Computed values

| Formula | Space group | Case | Method | Remark | Result |
|---|---|---|---|---|---|
| trigonal CaMn2P2 | P-3m1, No. 164 | (11-20) facet, 3.7 Å thick film | DFT (r2SCAN) | doubtful: it includes the strain energy of another functional's geometry | surface energy γ 0.98 J m-2 |
| half-Heusler NiMnSb | - | (1 1 0) facet, 4.2 Å thick film | DFT (PBEsol) | - | total magnetic moment per atom 1.34 μB/atom |
| tetragonal NiCo2S4 | I41/amd, No. 141 | V_Ni^0, 28-atom simulation cell | DFT (PBEsol) | - | mean radial shift ⟨Δr⟩ of the defect's first neighbours (negative if inward) -0.001 angstrom; displacement d_max of the most displaced host atom 0.038 angstrom |
| benitoite-type BaTiSi3O9 | - | Ti_i^0, vs. pure elements, 28 atoms/cell | DFT (r2SCAN) | - | energy of formation 3.13 eV |
| cubic PdSi | P213, No. 198 | - | DFT (PBEsol) | - | near-Fermi-level density of states (DOS, window half-width ≈ 0.2 eV) 0.330 states/eV per atom |
| B2 AlRu | - | (1 1 0) facet, 6.3 Å thick film | DFT (LDA) | - | near-Fermi-level density of states (DOS, window half-width ≈ 0.2 eV) 0.958 states/eV per atom |
| orthorhombic HfWO5 | Pmma, No. 51 | - | PET-OMat-S (machine-learned potential) | - | V/N 13.0 A^3/atom |
| trigonal Hf2TiC3 | P-3m1, No. 164 | - | DFT (LDA) | - | near-Fermi-level density of states (DOS, window half-width ≈ 0.4 eV) 0.158 states/eV per atom |